| compound | case | theory | result |
|---|---|---|---|
| gaseous As(O)H | name: hydridooxoarsenic | ωB97M-V//ωB97X-D3(BJ) | ground-state spin multiplicity (2S + 1) 1 |
| gaseous NClBr⁺ | cation of: bromochloronitrogen | ωB97M-V//ωB97X-D3(BJ) | ground-state spin multiplicity (2S + 1) 1 |
| gaseous ZrH⁺ | cation of: zirconium monohydride | ωB97M-V//ωB97X-D3(BJ) | ground-state spin multiplicity (2S + 1) 3 |
| gaseous Ta(NEtMe)3 | name: tris(ethylmethylamido)tantalum | ωB97M-V//ωB97X-D3(BJ) | ground-state spin multiplicity (2S + 1) 1 |
| gaseous Mo(SiH3O)2I2 | - | ωB97M-V//ωB97X-D3(BJ) | spin multiplicity of the ground state 3 |
| gaseous Ir(triaz)3 | triaz: 1,3-diisopropyltriazenido | ωB97M-V//PBE0-D3(BJ) | ground-state multiplicity 1 |
| gaseous Mn(C5Me5)2 | - | ωB97M-V//PBE0-D3(BJ) | ground-state multiplicity 2 |
| gaseous C2H⁻ | anion of: ethynyl radical | ωB97M-V//ωB97X-D3(BJ) | ground-state spin multiplicity (2S + 1) 1 |
| gaseous SnMeI2⁺ | cation of: diiodo(methyl)tin | ωB97M-V//ωB97X-D3(BJ) | ground-state spin multiplicity (2S + 1) 1 |
| gaseous Co(OAc)3 | - | ωB97M-V//PBE0-D3(BJ) | ground-state multiplicity 1 |
| gaseous Mo(NEtMe)4 | - | ωB97M-V//PBE0-D3(BJ) | ground-state multiplicity 1 |
| gaseous CoS⁺ | cation of: cobalt monosulfide | ωB97M-V//ωB97X-D3(BJ) | ground-state spin multiplicity (2S + 1) 5 |